DFT results

crystal & system & method & remark & result \\
\hline
bare Si(100) p(2×2) surface with tilted dimers & surface Si atom (bonded to 3 Si, and to F of the adsorbate; 0.3 Å below the adsorbate-free surface's top heavy atom) beside reacted SiF4 (split into F3Si (on Si) and F (on Si)), surface concentration Γ = 0.85 nm⁻² & HSE06 ΔSCF on r2SCAN+rVV10 geometries & its lab check passed, but had no case like this; other products may be lower & Si 2p3/2 core-electron binding energy (CEBE) from the adsorbate-free substrate's vacuum level on a scale anchored to one measured line 105.47 eV; silicon 2p3/2 core-electron binding energy shift (ΔCEBE) from the same level in the substrate 1.18 eV \\
α-cristobalite SiO2(101) slab terminated by 2.4 Me3SiO and 2.4 OH groups per nm² of surface & surface Si atom (bonded to O and 2 C, and to O of the adsorbate; 1.4 Å below the adsorbate-free surface's top heavy atom) beside reacted EtCOOH (turned into C4H9O2 (with CH3 from the slab, on Si)), surface concentration Γ = 0.61 nm⁻² & r2SCAN ΔSCF on r2SCAN+rVV10 geometries & its lab check passed, but had no case like this; one of several forms of this termination; other products may be lower & Si 2p3/2 core-electron binding energy (CEBE) from the adsorbate-free substrate's vacuum level on a scale anchored to one measured line 106.15 eV; silicon 2p3/2 core-electron binding energy shift (ΔCEBE) from the same level in the substrate -1.69 eV; Si 2p3/2 core-level shift excluding final-state screening, relative to the same line of the substrate -1.47 eV; ΔBE_final(Si 2p3/2) vs. substrate peak -0.22 eV \\